First-principles data

CuSeO4·H2O (P-1); r2SCAN; total magnetic moment per atom 0.00 μB per atom
La2Cu3Al (P63/mmc); r2SCAN; colour parameter L* 85; a* value -3; CIELAB b* 2; chroma C* 3
Y2HfAlN (P4/mmm); r2SCAN; yttrium 4d occupation number per atom 2.0; normalized first moment of the occupied Y 4d projected density of states about E_F -2.30 eV; hafnium 5d occupation number per atom 2.6; normalized first moment of the occupied Hf 5d projected density of states about E_F -2.23 eV; aluminum 3p occupation number per atom 2.4; normalized first moment of the occupied Al 3p projected density of states about E_F -1.96 eV
Li4Fe2SiO7 (P-1); r²SCAN+U; hole effective mass m_h* at 9° to the [1−10] axis 1.2 mₑ; hole mass 5° off the ab-plane normal 2.5 mₑ; hole effective mass m_h* at 8° to the [110] axis 18 mₑ